{"compound": "InAuI₂", "space_group": "C2/m", "system": "-0.5% [100] uniaxial strain", "method": "r2SCAN", "maximum first-shell bond length around gold [Å]": 2.934}